crystal, space group, theory, net spin moment [μ_B/atom]
Al₄MnRh₃, Im3̄m, revTPSS, 0.00